Task: estimate the r²SCAN result for La2C2Te [C2/c].
Answer: elastic constant (C46) -19.9 GPa

Task: estimate the r²SCAN result for CaBa2AsO6 [Fm-3m].
Answer: electrons per atom (filled shells, O 2p) 5.1 and band centre from the Fermi level (filled shells, O 2p) -1.91 eV